crystal, theory, remark, jump rate per path along the easiest diffusion direction at 25 °C [s⁻¹], jump rate per path along the easiest diffusion direction at 100 °C [s⁻¹], jump rate per path along the easiest diffusion direction at 250 °C [s⁻¹], jump rate per path along the easiest diffusion direction at 400 °C [s⁻¹]
single Co adatom on the Ru(0001) surface alloy with 25 at.% Ta in the outermost layer, transition-state theory on r2SCAN+rVV10, not checked against measurements; the added element's arrangement is assumed, 1400, 110000, 1.5e+07, 2.3e+08
one Ir adatom on strained Cu(110) (ε_xx = ε_yy = +3%), transition-state theory on RPBE with r2SCAN+rVV10's prefactor, "not checked against measurements; the adatom is metastable, as it's lower once it enters or rearranges the surface", 29000, 1.1e+06, 6.8e+07, 6.7e+08
single Co adatom on the Ta(110) surface alloy with 25 at.% In in the outermost layer, transition-state theory on PBEsol with r2SCAN+rVV10's prefactor, not checked against measurements; functionals disagree on its spin; the added element's arrangement is assumed, 1.4e-12, 1.1e-07, 0.044, 56
single Ru adatom on the W(110) surface alloy with 25 at.% Pt in the outermost layer, transition-state theory on r2SCAN+rVV10, not checked against measurements; the added element's arrangement is assumed, 8.7e-09, 0.00010, 4.7, 1800
one Mo adatom on strained Rh(111) (ε_xx = ε_yy = +3%), transition-state theory on r2SCAN+rVV10 with PBEsol's prefactor, not checked against measurements; the slab's magnetism may be an artefact, 36000, 1.5e+06, 9.9e+07, 1e+09
single Ru atom adsorbed on Ir(111) at a biaxial strain of −3%, transition-state theory on PBEsol with r2SCAN+rVV10's prefactor, not checked against measurements, 5.2e+08, 2.7e+09, 1.8e+10, 5.1e+10